With r2SCAN, we obtain for La2NiSn (No. 62) an average interband ε₂ between 800 and 2500 nm of 29. With r2SCAN, we obtain for HfTi3Sn2C2 (P3m1) an average interband ε₂ between 800 and 2500 nm of 25. With r2SCAN, we obtain for WRhZn (No. 129) an average interband ε₂ between 800 and 2500 nm of 33. Calculations on HfRuPdGa (No. 119) with r2SCAN yield an average interband ε₂ between 800 and 2500 nm of 18. With r2SCAN+U, we obtain for manganic fluoride (MnF3) (No. 221) an average interband ε₂ between 800 and 2500 nm of 3.7. Calculations on W4BeB3 (No. 25) with r2SCAN yield an average interband ε₂ between 800 and 2500 nm of 36. With r2SCAN, we obtain for NiRhIr2 (No. 12) an average interband ε₂ between 800 and 2500 nm of 98. Calculations on NiZnGe (No. 129) with r2SCAN yield an average interband ε₂ between 800 and 2500 nm of 24.